Simulation summary

- CoMnV2 (space group P4/mmm): MACE-MPA-0 (machine-learned potential) (remark: without LO-TO splitting) top zone-centre optical mode 296 1/cm
- Al3Cu2Ag (space group P2/m): EAM (force field) (remark: doubtful: it relaxed to a cell whose proportions differ from the given one's by over 8%; without LO-TO splitting) top zone-centre optical mode 294 1/cm
- PbCdTe2 (space group R-3m): PET-MAD-S 1.6 (machine-learned potential) (remark: without LO-TO splitting) top zone-centre optical mode 113 1/cm
- PdNiBi2 (space group P-3m1): DFT (PBEsol) (remark: without LO-TO splitting) top zone-centre optical mode 204 1/cm
- Cd2Zn3S3Te2 (space group R3m): DFT (PBEsol) (remark: without LO-TO splitting) top zone-centre optical mode 322 1/cm
- In2AlPAs2 (space group Cm): PET-MAD-S 1.6 (machine-learned potential) (remark: without LO-TO splitting) top zone-centre optical mode 403 1/cm
- ordered Cd0.6Hg0.2Zn0.2Te (space group Cm): PET-OMAD-S+D3(BJ) (machine-learned potential) (remark: without LO-TO splitting) top zone-centre optical mode 189 1/cm
- NbTiP2 (space group Imm2): MACE-MPA-0 (machine-learned potential) (remark: without LO-TO splitting) top zone-centre optical mode 302 1/cm
- MnCoCuAl (space group P4mm): DFT (PBE) (remark: not the ground state; without LO-TO splitting) top zone-centre optical mode 326 1/cm
- MoTi3N2 (space group Imm2): PET-OMat-S (machine-learned potential) (remark: without LO-TO splitting) top zone-centre optical mode 633 1/cm
- PdPtSi (space group P-62m): DFT (PBEsol) (remark: without LO-TO splitting) top zone-centre optical mode 387 1/cm
- Mg4CdO5 (space group Immm): DFT-LDA (remark: without LO-TO splitting) top zone-centre optical mode 627 1/cm